N12 gives ordered In0.4Al0.6N(100) surface [C2] (7.3 Å thick layer) an electron affinity χ of 3.3 eV. HSE12 predicts that Ba2Se3(010) surface [Cmc2_1] (8.8 Å thick layer) has an electron affinity χ of 3.4 eV. rVV10 gives a two-dimensional crystal of Bi2CaS4 [R-3m] (1 layer thick) an electron affinity χ of 5.1 eV. r2SCAN meta-GGA gives Al6P5Sb(100) surface [C2] (5.9 Å thick layer) an electron affinity χ of 5.0 eV.